Computed values

Sc2O3 (amorphous), one H2 molecule by r²SCAN on r²SCAN+rVV10 geometries (remark: not checked against measurements; a learned potential made the glass; for the intact gas, which may also react with the glass; in some cells the top is approximate, as no saddle converged, or a lower path may be missing) -> barrier to permeation (highest point of the easiest path through the glass, relative to the free gas, median over 5 cells) 2.03 eV, barrier to diffusion (highest point of the easiest path through the glass, relative to the lowest site, median over 5 cells) 1.35 eV
dissociation of adsorbed MoF5 into adsorbed MoF4 and F on the H-covered, Si-terminated Mo3Si(110) surface (14.8 H nm⁻²), 1.35 nm² cell by r²SCAN+rVV10//rev-vdW-DF2 (remark: the same calculation in rev-vdW-DF2 missed its lab check on clean surfaces' barriers; the layer rearranges into a higher form than its reference, and a lower one may exist; it may split as it lands; further bonds break past the saddle) -> activation barrier from the adsorbed reactant 0.43 eV
zircon-type ZrSiO4, rhodium incorporated on the zirconium sublattice by DD-RSH-CAM -> zero phonon line (electron capture at charge 0) 5.72 eV, relaxation energy (electron capture at charge 0) 0.87 eV, mean phonon energy (electron capture at charge 0) 97 meV, lower bound on the Huang Rhys factor (electron capture at charge 0) 9.0, classical barrier to nonradiative capture (electron capture at charge 0) 6.77 eV, emission peak if radiative (electron capture at charge 0) 4.85 eV
amorphous HfO2 with 6.7 F per nm², ligand transfer F* + AlCl3 → Cl* + AlFCl2, which hands Cl to a top Hf atom (originally bonded to 5 F and 1 O), 1.19 nm² cell by rev-vdW-DF2//r²SCAN+rVV10 (remark: r2SCAN+rVV10 missed its lab check on barriers; a higher saddle may lie on the way; one patch of a glass that a learned potential made; the barrier may be largely the molecule's release from another site; the saddle may be that of another motion; the surface is metastable, as it has a lower form) -> activation barrier (from the adsorbed state) 0.41 eV, transition-state energy (relative to the separated reactants) -1.37 eV, reverse barrier (from the adsorbed products) 0.32 eV, overall barrier (largest rise from any state to a later one, desorption included) 1.79 eV
pristine Co(0001), surface Co atom (bonded to 9 Co, and to In of the adsorbate; level with the adsorbate-free surface's top heavy atom; one of 2 alike) beside reacted InCl3 (split into In (on Co) and 3 × Cl (on Co)), coverage 1.19 per nm² by r²SCAN on r²SCAN+rVV10 geometries (remark: other products may be lower) -> Bader charge of Co (ground state) -0.18 e, Bader charge of Co (with the core hole, counting its charge) -0.24 e, local spin moment of Co (ground state) 1.70 μB, local spin moment of Co (with the core hole) 0.42 μB
ClF3 on bare La2O3(0001) in its hexagonal polymorph, coverage 0.83 per nm², reacted: split into FCl (on La) and 2 × F (on La), 2 Cl-F bonds opened by r²SCAN+rVV10 (remark: not checked against measurements; other products may be lower) -> reactive adsorption energy from the gas (negative if exothermic) -4.46 eV
amorphous In-Zn oxide (In:Zn = 1:2), Zn atom (bonded to 4 O; 2.30 Å from the defect) at an O vacancy holding two H (charge +2; as one H on metal and a hydroxyl; the missing O was bonded to 2 In and 2 Zn; nearest metals In at 2.1 Å, Zn at 2.1 Å, Zn at 2.4 Å, In at 2.8 Å and Zn at 3.0 Å) by DFT (r2SCAN) (remark: not checked against measurements; a learned potential made the glass; without the cell's charged background, about 0.2 eV higher per unit of positive charge; with the core hole its sign may differ) -> initial-state Zn 1s binding-energy shift (relative to its element's mean in the defect-free film) 0.48 eV, initial-state Zn 1s binding-energy shift (relative to the same atom without the defect) 0.38 eV
(100) LiF, ligand transfer F* + SiHCl(CH3)2 → H* + SiFCl(CH3)2, which hands H to a top Li atom (originally bonded to 5 F), 1.18 nm² cell by ωB97M-V//r²SCAN+rVV10 (remark: r2SCAN+rVV10 missed its lab check on barriers; a lower path may exist; a surface atom is also pulled from its site; the saddle may be that of another motion) -> activation barrier (from the adsorbed state) 2.76 eV, transition-state energy (relative to the separated reactants) 2.42 eV, reverse barrier (from the adsorbed products) 0.10 eV
combined attack of HF and H3O⁺ on a Si(OH)3-NHSi(CH3)3 cluster representing SiCN with Si–N bond rupture in aqueous medium, 3 further explicit waters, etchant at 1 mol/L, its parts already together, associative path by B3LYP-D4/C-PCM (remark: this method missed its lab check; ωB97M-V's Si-N barriers are far below those from measured etch rates) -> Gibbs energy rise at 25 °C (between the two points that set ωB97M-V's barrier) 27.5 kJ/mol
bare Ir(111) surface, band of the W-Cl stretch of Cl bonded to W (one mode per cell) at the reacting site after the step WCl5 → WCl4* + Cl*, 1.0 nm² cell by rev-vdW-DF2 (remark: such values missed their lab check in r2SCAN+rVV10; the product may have lower forms) -> harmonic wavenumber 357 cm-1
bare Ni(111), ordered monolayer of the carboxylic acid C7H5F9O2 (R-COOH → RCOO* + ½ H2, R = 1H,1H,2H,2H-perfluorohexyl), 3.21 molecules per nm², 1 per cell by optB88-vdW on rev-vdW-DF2 geometries (remark: not checked against measurements; noisy by about 0.05 eV) -> work function of the uncoated surface 5.39 eV
amorphous indium gallium zinc oxide with an atomic ratio of In:Ga:Zn = 2:1:2, Ga atom (bonded to 4 O; 3.88 Å from the defect) at interstitial H (charge +1; as a hydroxyl; nearest metals Zn at 2.5 Å, In at 2.7 Å, Zn at 2.7 Å, In at 2.8 Å and In at 3.5 Å) by DFT (r2SCAN) (remark: such values missed their lab check; a learned potential made the glass; includes a lasting rearrangement of the glass) -> quadrupole coupling C_Q of ⁷¹Ga -12.0 MHz, field-gradient asymmetry η 0.59
clean monoclinic ZrO2(001) slab, surface O atom (bonded to H and 2 Zr; 0.2 Å below the adsorbate-free surface's top heavy atom) beside reacted EtSH (split into C2H5S (on Zr) and H (on O)), coverage 0.93 per nm² by PBEsol ΔSCF on r²SCAN+rVV10 geometries (remark: its lab check passed, but had no case like this; the surface is metastable, as it has a lower form; other products may be lower) -> core-level O 1s binding energy (from the vacuum level of the adsorbate-free surface, calibrated to one measured line) 536.95 eV, core-level O 1s binding-energy shift (relative to the substrate's own line) 1.13 eV
bixbyite Y2O3, complex of zirconium incorporated on the yttrium sublattice and silicon incorporated on the yttrium sublattice, charge 0, C1 symmetry, local vibrational mode: the 3rd highest of 3 by RPBE at r²SCAN's lattice (remark: its lab check passed, but had no case like this) -> harmonic wavenumber 687 cm-1
V_O–S complex near the a-ZrO2/a-Al2O3 interface, 0.1 Å into the amorphous Al2O3 from interface 1 by TASK (remark: one site in one model; a metastable level in HSE06; the defect moves or rebonds away from this site; includes a wider rearrangement of the stack; an unsure charge correction; the same calculation in HSE06 missed its lab check) -> transition level above valence band of amorphous ZrO2 (+5/+4) 0.58 eV
AlMo3 in Pm-3n, solute Os atoms, rich limits set by the pure elements or spontaneous vacancies, ignoring other compounds by optB86b-vdW on r²SCAN geometries (remark: the same calculation in r2SCAN missed its lab check; this route is in doubt) -> equilibrium activation energy of diffusion by Mo vacancies, from its most stable site (Mo-rich) 6.20 eV, equilibrium activation energy of diffusion by Mo vacancies, from its most stable site (Al-rich) 5.90 eV